[PBEsol] tetragonal TaCa2ScO6 (space group P4/mmm, #123): cell volume per atom = 12.8 Å3/atom
[RS-DDH] monoclinic ScYSe2O6F2 (space group Pm, #6), under biaxial strain of +1.6% in the (010) plane: calculated smallest direct gap = 6.605 eV
[MACE-MPA-0 (machine-learned potential)] Lu2TaNbN4O2 (space group Pm): ΔEf = -1.97 eV atom⁻¹
[TM] hexagonal ordered ScAs0.5Sb0.5 (space group P63/mmc, #194): ΔEf = -1.21 eV atom⁻¹
[HSE06] orthorhombic Hf2Mg2SbAs (space group Cmcm, #63), under biaxial strain of +0.5% in the (001) plane: density of states N(E) averaged over approximately EF ± 0.4 eV = 0.362 states/eV per atom, E_strained − E_unstrained = 0.647 meV atom⁻¹, mean in-plane normal stress in the tension-positive convention = 0.959 GPa
[HSE06] rhombohedral Al3GaIn3As7 (space group R3m, #160): calculated smallest direct gap = 1.099 eV
[BEEF-vdW] cubic HfTlAg3S4 (space group P-43m, #215): wavenumber of the lowest-lying optical phonon at the Brillouin zone centre (negative if imaginary) = 27.79 cm⁻¹
[PBEsol] monoclinic GaAlAg4B2S8 (space group C2, #5): conduction-band effective mass = 0.21 m0